Computed values

Compound  Symmetry  Case  Functional  Remark  Result
La4Mg4N4O3S  Cm, monoclinic  -  DFT-PBEsol  -  formation enthalpy -1.75 eV per atom
rock-salt neptunium antimonide  -  (001) face, 9.2 Å film  DFT-PBEsol  -  vacuum work function 3.88 eV
Bi2SSc2Sr2  I4/mmm, tetragonal  point defect V_Sc^{0}, 35-atom cell  DFT-HSE06  -  density of electronic states g(E) within roughly 0.4 eV on either side of the Fermi level 0.649 states/eV per atom
Mn2Fe5  P-1  (001) surface, 12.3 Å film  HSE12s  doubtful  near-EF spin polarization -27.13 %
AgAs5Ba8  I-4, tetragonal  point defect Ge_As (site 1 of 2), 20% Ge  optB88-vdW  -  net spin magnetic moment per cell 1 μ_B
As2O8SrZr  C2/m, monoclinic  -  r²SCAN+rVV10  -  formation enthalpy -2.41 eV per atom
La3O6Sc  Amm2, orthorhombic  point defect N_O (next to 2 Sc), 1 in 18  DFT-HSE06  -  a-axis length 3.934 Å; b 9.456 Å; cell parameter along the c axis 8.446 Å; doped-site bond distance d_avg, averaged over the 2 nearest neighbours 2.108 Å; volume change per atom 0.660 %
c-hafnium(IV) nitride  -  point defect Co_Hf, 1 in 12  DFT (LDA)  doubtful  net spin magnetic moment per cell 0.180 μ_B; largest local magnetic moment (spin contribution) 0.083 μ_B